Calculated properties

When ordered Cd0.5Zn0.5Se0.5Te0.5 (P3m1, #156) is calculated with PBEsol, the average volume per atom is 28.1 Å^3/atom.